Simulation summary

dimorphite (tetraarsenic trisulfide) in Pnma, under an applied pressure of 2 GPa
functional: r2SCAN+D3(BJ)
reciprocal of the direction-averaged inverse hole effective mass: 0.554 mₑ

Pb$_{3}$SrTa$_{2}$O$_{9}$ (lead strontium tantalum oxide) in P$\bar{3}$m1
functional: DFT-r2SCAN
remark: doubtful
reciprocal of the direction-averaged inverse hole effective mass: 2.523 mₑ

Be$_{2}$CuGaTe$_{4}$ (beryllium copper gallium telluride) in I$\bar{4}$2m
functional: DFT (LDA)
reciprocal of the direction-averaged inverse hole effective mass: 0.228 mₑ

Na$_{2}$HgGeS$_{4}$ in I$\bar{4}$2m
functional: optPBE-vdW
reciprocal of the direction-averaged inverse hole effective mass: 1.608 mₑ

BaSrScSbO$_{6}$ in R3, at the lattice parameters of BaSrScBiO$_{6}$
functional: AK13
remark: doubtful
reciprocal of the direction-averaged inverse hole effective mass: 1.704 mₑ

1T-platinum disulfide, applied [11$\bar{2}$0]–[0001] shear of +6.75%
functional: optB88-vdW
remark: doubtful
reciprocal of the direction-averaged inverse hole effective mass: 0.459 mₑ

rock-salt NaF in Fm-3m, -1.6% biaxial strain in the (001) plane
functional: PBEsol+D3(BJ)
reciprocal of the direction-averaged inverse hole effective mass: 2.217 mₑ
E$_{strain}$: 3.288 meV/atom
average in-plane stress (tensile positive): -2.535 GPa

In2AlP2As in P3m1, +1.6% biaxial strain in the (0001) plane
functional: DFT-r2SCAN
reciprocal of the direction-averaged inverse hole effective mass: 0.202 mₑ
E$_{strain}$: 5.721 meV/atom
average in-plane stress (tensile positive): 2.287 GPa